Relaxed structures from a DFT study of Mo((CH3)3CN)2(N(CH3)2)2 adsorbed on Mo(110) precovered with 2.3 (CH3)3CN per nm²

They can include metastable forms and reference structures, such as a clean host or a free molecule. Learned potentials proposed many of the starting structures, and made any amorphous part.

A slab (C28H66Mo101N8), relaxed in rev-vdW-DF2 with the first 50 atoms held:
203
Lattice="13.6343 0 0 -4.5448 12.8545 0 0 0 30" pbc="T T F"
Mo 0 0 6
Mo 2.727 0 6
Mo 5.454 0 6
Mo 8.181 0 6
Mo 10.907 0 6
Mo -0.909 2.571 6
Mo 1.818 2.571 6
Mo 4.545 2.571 6
Mo 7.272 2.571 6
Mo 9.998 2.571 6
Mo -1.818 5.142 6
Mo 0.909 5.142 6
Mo 3.636 5.142 6
Mo 6.363 5.142 6
Mo 9.089 5.142 6
Mo -2.727 7.713 6
Mo 0 7.713 6
Mo 2.727 7.713 6
Mo 5.454 7.713 6
Mo 8.181 7.713 6
Mo -3.636 10.284 6
Mo -0.909 10.284 6
Mo 1.818 10.284 6
Mo 4.545 10.284 6
Mo 7.272 10.284 6
Mo 0.909 1.286 8.226
Mo 3.636 1.286 8.226
Mo 6.363 1.286 8.226
Mo 9.089 1.286 8.226
Mo 11.816 1.286 8.226
Mo 0 3.856 8.226
Mo 2.727 3.856 8.226
Mo 5.454 3.856 8.226
Mo 8.181 3.856 8.226
Mo 10.907 3.856 8.226
Mo -0.909 6.427 8.226
Mo 1.818 6.427 8.226
Mo 4.545 6.427 8.226
Mo 7.272 6.427 8.226
Mo 9.999 6.427 8.226
Mo -1.818 8.998 8.226
Mo 0.909 8.998 8.226
Mo 3.636 8.998 8.226
Mo 6.363 8.998 8.226
Mo 9.089 8.998 8.226
Mo -2.727 11.569 8.226
Mo 0 11.569 8.226
Mo 2.727 11.569 8.226
Mo 5.454 11.569 8.226
Mo 8.181 11.569 8.226
Mo 2.715 0.019 10.44
Mo 4.528 2.574 10.443
Mo 9.988 2.557 10.425
Mo 3.647 5.149 10.431
Mo 0.004 7.731 10.406
Mo 2.73 7.711 10.44
Mo 8.166 7.728 10.402
Mo 1.831 10.278 10.446
Mo 9.079 12.85 10.439
Mo 0.916 12.853 10.444
Mo 6.362 12.852 10.448
Mo -0.908 2.57 10.482
Mo 1.817 2.572 10.478
Mo 7.256 2.578 10.461
Mo -1.805 5.13 10.471
Mo 0.913 5.145 10.473
Mo 6.369 5.137 10.477
Mo 9.086 5.144 10.482
Mo 5.449 7.732 10.471
Mo 10.9 7.718 10.476
Mo -0.932 10.299 10.459
Mo 4.52 10.291 10.467
Mo 7.235 10.293 10.489
Mo 9.992 10.289 10.478
Mo 3.662 12.831 10.471
Mo 9.111 1.327 12.527
Mo 4.484 6.435 12.523
Mo 0.869 8.946 12.511
Mo 0.931 1.291 12.647
Mo 3.662 1.271 12.621
Mo 6.336 1.331 12.556
Mo 11.839 1.303 12.601
Mo 2.736 3.855 12.637
Mo -0.92 6.432 12.624
Mo 1.809 6.406 12.56
Mo 9.905 6.505 12.598
Mo -1.793 8.947 12.631
Mo 6.363 8.999 12.569
Mo -0.068 11.576 12.552
Mo 8.116 11.624 12.559
Mo 8.254 3.844 12.653
Mo -0.022 3.889 12.703
Mo 5.492 3.91 12.675
Mo 10.91 3.884 12.651
Mo 7.263 6.439 12.676
Mo 9.061 9.004 12.675
Mo -2.782 11.546 12.669
Mo 2.685 11.517 12.669
Mo 3.57 9.019 12.781
Mo 5.412 11.639 12.916
N 2.344 2.242 13.939
N 6.935 4.821 13.995
N -1.391 4.87 13.987
N -3.141 9.914 13.963
H 5.943 1.032 14.74
H -0.048 11.867 14.679
H 10.822 6.906 14.785
N 2.095 11.882 14.76
H 11.347 1.275 14.868
N 3.862 8.632 14.932
H 7.738 0.808 14.988
H 9.836 5.416 15.042
H 0.764 10.26 15.036
N 5.282 11.816 14.974
H 7.877 12.677 14.953
H 5.407 7.217 15.145
H 5.97 8.9 15.105
C 6.749 0.404 15.228
H 2.892 6.759 15.192
C 0.819 11.344 15.203
H 1.824 8.175 15.336
Mo 3.729 10.697 15.256
H 0.125 2.303 15.386
C 2.265 2.338 15.425
H 5.087 3.664 15.444
H 1.411 4.3 15.384
C -1.683 5.178 15.419
C 10.678 6.013 15.431
H -0.206 6.789 15.412
H 7.527 6.903 15.377
H -1.577 8.38 15.398
C 11.724 0.455 15.525
H 0.862 0.706 15.543
H 3.167 4.326 15.457
C 6.912 4.796 15.497
H 9.256 8.025 15.493
C 5.164 8.237 15.48
H 8.302 9.51 15.472
C -3.197 9.854 15.457
H 8.775 3.661 15.577
C 2.828 7.799 15.575
H 7.301 2.678 15.695
H 10.939 3.282 15.717
H 4.831 5.402 15.692
H -2.502 11.883 15.661
H 3.364 0.504 15.803
H 4.387 1.953 15.764
C 2.281 3.807 15.836
H 9.358 11.703 15.755
C 0.94 1.746 15.868
C 9.212 9.045 15.884
C 7.759 3.625 15.999
C 5.48 4.556 15.953
C -1.905 9.233 16.005
H -1.097 9.975 15.995
C -3.32 11.252 16.041
H 9.347 1.462 16.135
C 3.413 1.565 16.081
C -0.557 5.988 16.084
C 7.435 6.106 16.13
C 6.012 12.511 16.072
C 11.671 3.915 16.24
H 6.564 0.491 16.318
H 0.3 5.358 16.34
H 0.643 11.563 16.273
H 12.27 0.93 16.35
H -1.052 3.333 16.414
H 10.43 6.373 16.441
H 7.186 10.738 16.541
H 8.419 5.965 16.586
H 5.167 8.271 16.587
H 2.967 7.786 16.671
C 9.652 0.652 16.812
H 2.236 3.918 16.933
H 6.758 6.46 16.923
H 0.818 1.791 16.965
H 5.425 4.395 17.043
H -0.924 6.448 17.016
H -2.046 8.896 17.045
H 9.125 9.002 16.983
N 3.317 10.545 17.003
H 7.832 3.645 17.099
H -3.263 11.227 17.143
C 6.557 11.47 17.063
H 8.761 0.157 17.212
H 3.346 1.642 17.18
H 11.254 4.191 17.223
H 5.727 10.938 17.545
H 10.208 1.107 17.648
H 1.304 8.857 17.725
H 7.167 11.962 17.838
H 0.67 10.498 18
C 2.827 10.313 18.348
C 1.391 9.75 18.359
H 3.729 8.325 18.572
H 2.225 12.397 18.625
H 4.8 9.668 19.049
C 3.761 9.31 19.059
C 2.846 11.641 19.131
H 3.869 12.032 19.217
H 1.104 9.475 19.386
H 3.448 9.182 20.107
H 2.445 11.488 20.144
